{"compound": "the reaction Mo(CO)6* → Mo(CO)5* + CO* on Mo(110) precovered with 4.6 O per nm²", "system": "1.75 nm² cell", "method": "harmonic transition-state theory on optB88-vdW//rev-vdW-DF2", "remark": "the same calculation in rev-vdW-DF2 missed its lab check on clean surfaces' barriers; may be too fast, as any rise to the separated fragments isn't counted", "lg(k_fwd/s⁻¹) at 200 °C": 9.0, "lg(k_fwd/s⁻¹) at 300 °C": 9.6, "lg(k_fwd/s⁻¹) at 400 °C": 10.0, "log10 γ (reaction probability per gas-phase collision with the surface, no blocking by the layer, 300 °C)": 0.0}
{"compound": "CHCC(CH)CHC* fragmentation step giving CHCCHC* + CHC* on an Ru(10-15) slab", "method": "harmonic transition-state theory on rev-vdW-DF2", "remark": "this method missed its lab check on barriers", "lg(k_fwd/s⁻¹) at 200 °C": 9.7, "lg(k_fwd/s⁻¹) at 300 °C": 10.4, "lg(k_fwd/s⁻¹) at 400 °C": 10.8, "log10 of the reverse rate coefficient in s⁻¹ per surface site at 300 °C, for unit coverages of the reacting species": 1.9}
{"compound": "Si3H8* → SiH3SiH2* + SiH3* on Si-terminated NiSi2(111)", "method": "harmonic transition-state theory on rev-vdW-DF2", "remark": "this method missed its lab check on barriers", "lg(k_fwd/s⁻¹) at 200 °C": 3.5, "lg(k_fwd/s⁻¹) at 300 °C": 5.0, "lg(k_fwd/s⁻¹) at 400 °C": 6.1, "log10 of the reverse rate coefficient in s⁻¹ per surface site at 300 °C, for unit coverages of the reacting species": -3.8, "base-10 logarithm of the reactive sticking coefficient at 300 °C": -7.2}
{"compound": "cyclo[CH2CH2CH2CHCHCH]* → chd* + H* on Ir(111)", "system": "chd: 1,3-cyclohexadiene", "method": "harmonic transition-state theory on rev-vdW-DF2", "remark": "this method missed its lab check on barriers", "lg(k_fwd/s⁻¹) at 200 °C": 7.5, "lg(k_fwd/s⁻¹) at 300 °C": 8.5, "lg(k_fwd/s⁻¹) at 400 °C": 9.1, "log10 of the reverse rate coefficient in s⁻¹ per surface site at 300 °C, for unit coverages of the reacting species": 5.7}
{"compound": "SiH3F* → SiH2F* + H* on the Si-terminated (10-11) surface of hexagonal MoSi2", "method": "harmonic transition-state theory on r²SCAN+rVV10//rev-vdW-DF2", "remark": "the same calculation in rev-vdW-DF2 missed its lab check on barriers; the saddle is mainly another motion than the bond's breaking", "lg(k_fwd/s⁻¹) at 200 °C": 9.4, "lg(k_fwd/s⁻¹) at 300 °C": 9.8, "lg(k_fwd/s⁻¹) at 400 °C": 10.0, "base-10 logarithm of the reactive sticking coefficient at 300 °C": -2.9}
{"compound": "splitting of CHCHCHC* into CHCHC* + CH* on the mixed cobalt/silicon-terminated CoSi(100) surface", "method": "harmonic transition-state theory on RPBE//rev-vdW-DF2", "lg(k_fwd/s⁻¹) at 200 °C": -1.4, "lg(k_fwd/s⁻¹) at 300 °C": 1.2, "lg(k_fwd/s⁻¹) at 400 °C": 3.1, "log10 of the reverse rate coefficient in s⁻¹ per surface site at 300 °C, for unit coverages of the reacting species": 4.7}
{"compound": "scission of AlH(CH3)2Br* into Al(CH3)2Br* and H* on γ-TiAl(110) terminated by Al", "method": "harmonic transition-state theory on RPBE//rev-vdW-DF2", "remark": "a bond is so stretched that an adsorbate may be little more than its pieces; the saddle has no imaginary mode on a rigid slab", "lg(k_fwd/s⁻¹) at 200 °C": 12.2, "lg(k_fwd/s⁻¹) at 300 °C": 12.2, "lg(k_fwd/s⁻¹) at 400 °C": 12.2}
{"compound": "reaction Ti(NH3)CpCl3* → TiCpCl3* + NH3* on N/Ti-terminated TiN(100)", "method": "harmonic transition-state theory on RPBE//rev-vdW-DF2", "lg(k_fwd/s⁻¹) at 200 °C": 9.3, "lg(k_fwd/s⁻¹) at 300 °C": 10.0, "lg(k_fwd/s⁻¹) at 400 °C": 10.4, "log10 of the reverse rate coefficient in s⁻¹ per surface site at 300 °C, for unit coverages of the reacting species": 6.6}
{"compound": "reaction cyclo[CH(Si)CHCHCHCH]* → (Cp)* + Si* on Si-terminated C54-TiSi2(111)", "method": "harmonic transition-state theory on RPBE//rev-vdW-DF2", "remark": "the surface itself rearranges", "lg(k_fwd/s⁻¹) at 200 °C": 13.0, "lg(k_fwd/s⁻¹) at 300 °C": 13.1, "lg(k_fwd/s⁻¹) at 400 °C": 13.1, "log10 of the reverse rate coefficient in s⁻¹ per surface site at 300 °C, for unit coverages of the reacting species": 9.6}
{"compound": "reaction (Cp)* → CHCHCHCHCH* on Rh(111) precovered with 3.0 I per nm²", "system": "1.01 nm² cell", "method": "harmonic transition-state theory on rev-vdW-DF2", "remark": "this method missed its lab check on clean surfaces' barriers", "lg(k_fwd/s⁻¹) at 200 °C": 0.5, "lg(k_fwd/s⁻¹) at 300 °C": 2.7, "lg(k_fwd/s⁻¹) at 400 °C": 4.3, "log10(k_rev/s⁻¹) at 300 °C": 6.6}
{"compound": "splitting of RhH(PF3)* into RhH* + PF3* on the mixed aluminum/rhodium-terminated RhAl(110) surface", "method": "harmonic transition-state theory on rev-vdW-DF2", "remark": "this method missed its lab check on barriers; the barrier may be too low, as DFT didn't follow the whole path; an earlier saddle may be higher", "lg(k_fwd/s⁻¹) at 200 °C": 2.6, "lg(k_fwd/s⁻¹) at 300 °C": 4.4, "lg(k_fwd/s⁻¹) at 400 °C": 5.6, "log10 of the reverse rate coefficient in s⁻¹ per surface site at 300 °C, for unit coverages of the reacting species": 6.7}